At the r2SCAN level, a dilute V solute in Ir3Si2 (P-3m1) shows a ΔH_sol(V) of -0.82 eV, a ΔH_sol(V) at saturation of 0.74 eV and a relaxation volume of the V solute of 2.2 Å^3. At the r2SCAN level, a single vanadium impurity atom in YZr₅N₄ (No. 12) shows a ΔH_sol(V) of 1.10 eV, a ΔH_sol(V) at saturation of 1.10 eV and a relaxation volume of the V solute of -6.5 Å^3.